DFT results

A Zn atom (bonded to 4 O; 3.47 Å from the defect) at an O vacancy holding one H (charge +1; as H on metal; the missing O was bonded to 2 In and 2 Zn; nearest metals In at 1.9 Å, Zn at 2.5 Å, In at 2.6 Å, Zn at 3.0 Å and Zn at 3.4 Å) in amorphous In-Ga-Zn oxide (In:Ga:Zn = 1:1:2) was studied in r2SCAN meta-GGA (remark: such values missed their lab check; a learned potential made the glass), where its ⁶⁷Zn C_Q equals 28.2 MHz and its quadrupolar asymmetry parameter η_Q equals 0.65.
interstitial oxygen in amorphous In2O3 (at a site where it rests at charge 0 as a peroxide ion, with O bonded to In at 2.20 Å, In at 2.49 Å, In at 2.58 Å, In at 2.65 Å, and O bonded to In at 2.21 Å, In at 2.27 Å, In at 2.31 Å) was studied in r2SCAN meta-GGA (remark: a learned potential made the glass; not checked against measurements, and a related check on crystals missed; the RPA puts such levels lower in energy; one site in one model), where its trap depth E_c − E_t (0/-2) equals -0.04 eV.
Within r2SCAN+rVV10, (Mg, V)-codoped w-AlN with Mg on 33.3% and V on 16.7% of cation sites (fully relaxed, single Al24Mg16V8N48 SQS) is found to have a CN_eff(N) of 3.6 and an average bond distance of N to its bonded neighbors of 1.907 Å.
A C atom (in C4H10Ga; bonded to 3 H and C; one of 2 alike) of reacted GaEt3 (split into C4H10Ga (on O) and C2H5 (on Mo)) on Mo(110) with half a monolayer of O adsorbed at three-fold hollows in a (2×1) pattern (surface coverage 0.89 nm⁻²) was studied in RPBE ΔSCF on r2SCAN+rVV10 geometries (remark: not checked against measurements; other products may be lower; the hole is probably overscreened in this small cell), where its ΔBE (C 1s, adsorbate-free surface WF added) vs. C bonded to 3 H and C in TEGa gas equals -0.38 eV.
Within rev-vdW-DF2, an ordered monolayer of the phosphonic acid C12H27O3P (R-PO(OH)2 → RPO3H* + ½ H2, R = dodecyl) on pristine Co(0001) (Γ = 3.81 molecules nm⁻², 1/cell) (remark: this kind of calculation missed its lab check; such changes were mostly too negative) is found to have a WF shift vs. uncoated substrate of -1.48 eV.
Within ωB97X-D3(BJ), gaseous c-C3F6⁺ (doublet, rearranged, cation of: hexafluorocyclopropane) is found to have a lowest Hirshfeld partial charge on any F atom of 0.00 e, a most positive F net atomic charge by Hirshfeld partitioning of 0.07 e, a lowest Hirshfeld partial charge on any C atom of 0.15 e, a most positive C net atomic charge by Hirshfeld partitioning of 0.28 e, a lowest Hirshfeld spin population among the fluorine atoms of 0.02 and a maximum Hirshfeld spin population ρ_s(F) of 0.07.
Within transition-state theory with Eckart tunneling on r2SCAN-D4//ωB97X-D3(BJ), the gas-phase protolysis Ru(EtCp)(dmpd) + HCOOH → Ru(EtCp)(HCOO) + Hdmpd (Hdmpd: 2,4-dimethyl-1,3-pentadiene, dmpd: 2,4-dimethylpentadienyl) (remark: the same calculation in ωB97M-V missed its lab check on rates; part of the path wasn't followed, so the barrier may be higher) is found to have a log10 of the high-pressure-limit rate constant (cm³ molecule⁻¹ s⁻¹) at 100 °C of -22.3, a log10 of the high-pressure-limit rate constant (cm³ molecule⁻¹ s⁻¹) at 200 °C of -20.5, a log10 of the high-pressure-limit rate constant (cm³ molecule⁻¹ s⁻¹) at 300 °C of -19.5 and a log10 of the high-pressure-limit rate constant (cm³ molecule⁻¹ s⁻¹) at 400 °C of -18.8.
Within HSE06-D3//r2SCAN+rVV10, SiHMe3 adsorbed on Si(111), with one H on each top Si atom (adsorbed without dissociation, 0.87/nm²) (remark: not checked against measurements) is found to have an electronic adsorption energy ΔE_ads, exothermic negative of -0.36 eV.
Within LC-ωPBE, a Ge dangling bond bonded to two Si atoms and one Ge atom near the interface between SiO2 and fully relaxed Si0.5Ge0.5(001) (0.9 Å into the Si0.5Ge0.5 from interface 1, total charge 0, reaction: Ge• + H2O → Ge-OH + H) (remark: one path at one site in one model; the released atom ends up bonded, not free; not checked against measurements) is found to have an IS energy referenced to the separated reactants, neutral dangling bond and gas-phase H2O of 0.02 eV and an apparent activation energy relative to the separated neutral dangling bond and gas-phase H2O of 1.27 eV.
Within HISS, O vacancy with added H near the amorphous HfO2/amorphous In2O3 interface (d_int = 6.5 Å (in a-In2O3, from interface #1)) (remark: one site in one model; shallow levels aren't counted; the passivant doesn't stay bonded at the defect; a nearby site is lower; a lower state of another sort isn't counted; its depth differs with its charge) is found to have a stable charge q between the valence and conduction band edges of a-In2O3 of 3 e.
the P adatom defect in free-standing monolayer h-BN was studied in HSE06 hybrid DFT (remark: such sites, shapes and spins missed their lab check), where its Bader charge on P (q = -1) equals -0.24 e.
An O atom (bonded to 3 In; to 3 In and 1 Ga without the defect; 2.21 Å from the defect) at an O vacancy (charge +2; the missing O was bonded to 4 In; nearest metals In at 2.0 Å, In at 2.3 Å, In at 2.4 Å, In at 2.4 Å and Ga at 3.3 Å) in amorphous In-Ga-Zn oxide (In:Ga:Zn = 3:1:2) was studied in LAK on r2SCAN geometries (remark: such values missed their lab check; a learned potential made the glass; includes a lasting rearrangement of the glass), where its ¹⁷O QCC (C_Q) equals 4.02 MHz.